1. β-Si3N4(0001) with 6.0 F and 6.0 NH per nm², C atom (in C4H10AlO; bonded to H, O and 2 C) of reacted AlMe2(OiPr) (split into C4H10AlFO (with F from the slab, on F) and CH3 (on Si)), 0.67 nm⁻² coverage: PBEsol ΔSCF on r2SCAN+rVV10 geometries (remark: its lab check passed, but had no case like this; other products may be lower) core-level C 1s binding energy (from the vacuum level of the adsorbate-free surface, calibrated to one measured line) 291.29 eV
2. the aqueous cleavage of the Zr-N bond of ZrF3-NHZr(OH)3 (a cluster model of the oxidised surface of a nitride of Zr) by HF, 3 further explicit waters, etchant at 1 mol/L, a path on which the metal first binds the new group: r2SCAN-D4/SMD//B3LYP-D4 (remark: this method missed its lab check; includes the metal's uptake of water; the metal may hold too few waters; forms with a further bridge, which can be much lower, were left out) Gibbs energy of the reactant complex relative to the separated reactants (25 °C) -150.1 kJ/mol, Gibbs energy of the first transition state relative to the separated reactants (Zr-F forms, 25 °C) -122.1 kJ/mol, Gibbs energy of the intermediate relative to the separated reactants (with the bond whole and a new group other than water on the metal, 25 °C) -203.2 kJ/mol, Gibbs energy of the second transition state relative to the separated reactants (Zr-N breaks, 25 °C) -146.5 kJ/mol, Gibbs energy of the product complex relative to the separated reactants (25 °C) -241.0 kJ/mol
3. quartz (silica) [P3₂21], interstitial iron, charge +1, spin 3/2, about C2 symmetry, nucleus: Si with 4 O at 1.60 to 1.65 Å, 3.25 Å from the atom with the most spin, mean of 2 alike: DFT-HSE06 (remark: the isotropic part lacks core polarization) principal ²⁹Si hyperfine value (smallest in size) 0.14 MHz, principal ²⁹Si hyperfine value (middle in size) 0.19 MHz, principal ²⁹Si hyperfine value (largest in size) -1.15 MHz
4. the reaction cod* → cyclo[CCH2CH2CHCHCH2CH2CH]* + H* on Ir(111), cod: 1,5-cyclooctadiene: harmonic transition-state theory on RPBE//rev-vdW-DF2 log10 of the forward rate constant in s⁻¹ (200 °C) 11.5, log10 of the forward rate constant in s⁻¹ (300 °C) 11.8, log10 of the forward rate constant in s⁻¹ (400 °C) 11.9, log10 of the backward rate constant in s⁻¹ (300 °C, per site at unit coverages) 7.7, log10 of the reaction probability per collision from the gas (300 °C) -7.8
5. AlF + I⁻ channel of DEA to gaseous AlFI: B2GP-PLYP-D3(BJ)//ωB97X-D3(BJ) (remark: not checked against measurements) thermochemical threshold energy at 0 K -1.41 eV
6. the reaction Mo((CH3)3CN)2(CH3)Cl* + H* → Mo((CH3)3CN)2Cl* + CH4* on Mo(110): harmonic transition-state theory on rev-vdW-DF2 (remark: this method missed its lab check on barriers; further bonds break past the saddle) log10 of the backward rate constant in s⁻¹ (300 °C, per site at unit coverages) 4.3
7. HfO₂ in the amorphous state, reaction Hf-O + HF → Hf-F + H-O of one molecule with one Hf-O bond, attack on the Hf of one HfO7 unit, at a 1.92 Å bond selected for a low-lying TS and product, leaving O shared by 2 Hf at an angle of 113°: r2SCAN+rVV10 (remark: this method missed its lab check on reaction energies; a learned potential made the glass; other bonds change too; the search is unsure in glasses with a metal; the molecule falls apart with no barrier; the attacked bond doesn't fully break) free energy of reaction (each gas at 1 bar, 25 °C) -1.21 eV, free energy of reaction (each gas at 1 bar, 400 °C) -0.64 eV, free energy of reaction (each gas at 1 bar, 900 °C) 0.10 eV
8. isolated neutral Cl–Cd diatomic system, pair energy minus the sum of the isolated-atom energies, lowest state found: scalar-relativistic r2SCAN (remark: not checked against measurements; the basis may hold a barely bound electron too tightly) interaction energy (0.45 Å apart) 1998.3 eV
9. interstitial O in amorphous In-Ga-Zn oxide (In:Ga:Zn = 4:1:1), at a site where it rests at charge 0 as a peroxide ion, with O bonded to In at 2.12 Å, In at 2.29 Å, and O bonded to Ga at 2.07 Å, In at 2.17 Å, In at 2.49 Å, Fermi level at the conduction band minimum, against ½O2: HISS (remark: a learned potential made the glass; not checked against measurements, and a related check on crystals missed; one site in one model; includes a lasting rearrangement of the glass) formation energy (charge -2) -2.14 eV
10. amorphous InGaZnO4, Ga atom (bonded to 5 O; 3.94 Å from the defect) at an O vacancy holding one H (charge +1; as H on metal; the missing O was bonded to 1 Ga and 2 Zn; nearest metals Zn at 1.8 Å, Zn at 2.6 Å, Ga at 3.5 Å, Zn at 3.6 Å and Zn at 3.6 Å): LAK on r2SCAN geometries (remark: such values missed their lab check; a learned potential made the glass; includes a lasting rearrangement of the glass) quadrupole coupling C_Q of ⁷¹Ga 14.1 MHz
11. H-containing amorphous SiBCN (8 at.% H, simulated as Si₂₈B₂₄N₅₄C₈H₁₀), reaction Si-N + HF → Si-F + H-N of one molecule with one Si-N bond, for a single 1.86 Å bond selected for its low transition-state energy, attacked Si coordinated by 3 N and 1 C, leaving N by 3 Si at 107° and 119° to that bond: rev-vdW-DF2 on r2SCAN+rVV10 geometries (remark: barely checked against measurements; the glass is a bond-switching model; this glass's gap and easiest reactions may be those of defects; probably about 0.2 eV too low, to judge by coupled cluster on molecules; the attacked bond doesn't fully break) transition-state energy (relative to the free gas and the empty glass) -0.68 eV, activation barrier (from the molecule's lowest state beside the bond) 0.16 eV
12. amorphous InGaZnO_x (In/Ga/Zn molar ratio 3/1/1), O atom (neighbours Zn at 1.98 Å (which has 5 O), Zn at 2.05 Å (5 O), In at 2.08 Å (5 O), In at 2.46 Å (6 O)), pristine structure from quench run 1, 1 eV line broadening, absolute energy scale set by the measured peak of ZnO: LAK with a full core hole on r2SCAN geometries (remark: such values missed their lab check; a learned potential made the glass) onset of the O K-edge absorption (where the cross-section reaches 0.25 Mb) 531.50 eV, centroid of the O K-edge absorption (over 528 to 548 eV) 538.23 eV, peak energy of the O K-edge absorption (1st of 3 peaks) 535.0 eV, peak energy of the O K-edge absorption (2nd of 3 peaks) 538.6 eV, peak energy of the O K-edge absorption (3rd of 3 peaks) 546.0 eV
13. SiClF on Si-terminated Mo₃Si(110): rev-vdW-DF2 net Bader charge on the adsorbate -0.26 e, work function change on adsorption (one adsorbate per 1.35 nm²) 0.26 eV, highest harmonic wavenumber of the adsorbate 836 cm-1
14. the gas-phase reaction SiF3N(CH3)2 → CH3NCH2 + SiHF3: RPBE//PBE0-D3(BJ) (remark: the same calculation in ωB97M-V missed its lab check on main-group barriers) activation enthalpy at 298 K (one step) 294.6 kJ/mol
15. wurtzite zinc oxide, calcium-on-zinc substitution, 1 × 10²⁰ neutral defects per cubic centimeter: PBEsol (partly with r2SCAN force constants) + T-matrix and Boltzmann transport (remark: the same calculation in r2SCAN missed its lab check) lattice thermal conductivity at 300 K (perpendicular to c) 37.7 W/(m K), lattice thermal conductivity at 300 K (along c) 38.1 W/(m K)
16. GaO(OH)⁻(g) → GaO(g) + OH⁻(g): ωB97M-V//ωB97X-D3(BJ) (remark: not checked against measurements) dissociation energy at 0 K 3.24 eV
17. amorphous InGaZnO_x (In/Ga/Zn molar ratio 4/2/3), O atom (bonded to 1 In and 1 Ga; 2.94 Å from the defect) at an O vacancy (charge 0; the missing O was bonded to 2 In, 1 Ga and 1 Zn; nearest metals In at 1.7 Å, Zn at 1.9 Å, In at 2.5 Å, Ga at 2.6 Å and Zn at 3.5 Å): LAK on r2SCAN geometries (remark: such values missed their lab check; a learned potential made the glass; it may ionize in a larger cell) quadrupole coupling C_Q of ¹⁷O 4.54 MHz
18. isolated Na atom on defective free-standing ML 1T-TiS₂ (one V_S, upper S sublayer), as adsorbed, incident from above: r2SCAN+rVV10 Bader charge of Na 0.90 e, Hirshfeld moment of Na 0.00 μB, net spin moment 3 μB, shortest Na-S distance 2.70 Å
19. gaseous SrBr, name: strontium monobromide: binary-encounter-Bethe (BEB) theory on Hartree-Fock orbitals with an ωB97M-V threshold (remark: not checked against measurements) electron-impact ionization rate coefficient (Maxwellian electrons, kT = 2 eV) 3.9e-15 m³/s, electron-impact ionization rate coefficient (Maxwellian electrons, kT = 3 eV) 1.4e-14 m³/s, electron-impact ionization rate coefficient (Maxwellian electrons, kT = 5 eV) 4.5e-14 m³/s, electron-impact ionization rate coefficient (Maxwellian electrons, kT = 10 eV) 1.3e-13 m³/s
20. α-NbPt₃, r2SCAN-relaxed structure, a < c < b: LAK + Boltzmann transport with a constant mean free path (remark: not checked against measurements) transverse orbital magnetoresistance Δρ/ρ (averaged over three axes, with field times mean free path at 100 T nm) 1.3 %, transverse orbital magnetoresistance Δρ/ρ (averaged over three axes, with field times mean free path at 1000 T nm) 40 %, longitudinal orbital magnetoresistance Δρ/ρ (averaged over three axes, with field times mean free path at 100 T nm) 0.63 %, longitudinal orbital magnetoresistance Δρ/ρ (averaged over three axes, with field times mean free path at 1000 T nm) 15 %
21. the gas-phase ion-pair formation e⁻ + TaFCl → TaCl⁺ + F⁻ + e⁻: PBE0-D3(BJ)//ωB97X-D3(BJ) (remark: not checked against measurements; a ground state's spin is unsure) thermochemical threshold energy at 0 K 10.77 eV
22. reaction 5/3 WSi2(s) + W(CH3)6(g) → 10/3 SiC(s) + 8/3 WC(s) + 9 H2(g): r2SCAN+rVV10//rev-vdW-DF2 (remark: this method missed its lab check, putting depositions too far uphill) electronic reaction energy -2.10 eV, reaction free energy with each gas at 1 bar (200 °C) -7.76 eV, reaction free energy with each gas at 1 bar (300 °C) -8.59 eV, reaction free energy with each gas at 1 bar (400 °C) -9.43 eV
23. freestanding (011)-oriented monoclinic Hf₀.₅Zr₀.₅O₂ (P21/c) thin film with a thickness of 8 cation layers, alternating Hf and Zr planes, 3 O per surface per 38 Å² cell replaced by 2 F each: r2SCAN+rVV10 (remark: not checked against measurements) mean bond length in cation layer 1 (counted from the face with the higher vacuum level) 2.068 Å, mean bond length in cation layer 2 (counted from the face with the higher vacuum level) 2.123 Å, mean bond length in cation layer 3 (counted from the face with the higher vacuum level) 2.137 Å, mean bond length in cation layer 4 (counted from the face with the higher vacuum level) 2.139 Å, mean bond length in cation layer 5 (counted from the face with the higher vacuum level) 2.139 Å, mean bond length in cation layer 6 (counted from the face with the higher vacuum level) 2.138 Å
24. cubic diamond (carbon), silver at a substitutional site: DD-RSH-CAM highest stable charge 2 e, lowest stable charge -2 e